First-principles data

Calculations on the (100) facet of tetragonal SrAu2Al2 intermetallic (P4/nmm, tetragonal) (4.4 Å thick film) with r2SCAN meta-GGA yield a workfunction of 3.31 eV.

Calculations on a (010)-oriented film of hafnium oxide (Hf4O) (ca. 14 Å thick, outermost hafnium exchanged for tin) with HSE06 hybrid DFT yield a workfunction of 4.36 eV.

With DFT-LDA, we obtain for the (001) facet of anti-B-sesquioxide-type magnesium nitride (10.6 Å thick film) a workfunction of 3.80 eV.

With DFT (PBEsol), we obtain for the (11-20) facet of rhombohedral chromium diboride (CrB2) (R-3m, rhombohedral) (8.7 Å thick film) a workfunction of 5.11 eV. When CrB2 (P6/mmm) is measured, the work function is 3.18 eV.